Crystal	Symmetry	System	Method	Remark	Result
AlScP2	P3m1	on the lattice of GaAlP2	rev-vdW-DF2	-	hole mass (harmonic mean over directions) 1.978 m_e
high quartz (silica)	-	+2.4% biaxial strain in the (10-10) plane	DFT (r2SCAN)	doubtful	hole mass (harmonic mean over directions) 2.562 m_e; energy relative to the unstrained cell 10.48 meV/atom